First-principles data

MoSi2-type Au2Al in I4/mmm, (110) surface, 7.0 Å film / PET-OMAD-S (machine-learned potential) / γ_surf 0.8 J/m2